KBrO3 in R3m by DFT-r2SCAN -> elastic tensor component C11 49.3 GPa, elastic tensor component C12 14.7 GPa, elastic tensor component C13 15.5 GPa, elastic tensor component C33 23.7 GPa, elastic tensor component C44 17.8 GPa, elastic tensor component C14 0.3 GPa
Mg1 Se3 Zn2 in Cc, #9 by DFT-r2SCAN -> elastic tensor component C44 22.0 GPa, elastic tensor component C55 21.2 GPa, elastic tensor component C66 27.7 GPa, elastic tensor component C15 9.4 GPa, elastic tensor component C25 -9.0 GPa, elastic tensor component C35 -0.3 GPa